Calculated properties

We ran PBE+U on Co7 O12 Sn1 in R-3, no. 148 and found that its E_f is -1.25 eV/atom.